gas-phase reaction ZnCl2(NCMe) → ZnCl2 + MeCN, NCMe: acetonitrile by ωB97M-V//PBE0-D3(BJ) (remark: not checked against measurements) => reaction Gibbs energy, ΔrG, at T = 298 K and p = 1 bar 26 kJ/mol, reaction Gibbs energy, ΔrG, at T = 500 K and p = 1 bar 2 kJ/mol, reaction Gibbs energy, ΔrG, at T = 700 K and p = 1 bar -21 kJ/mol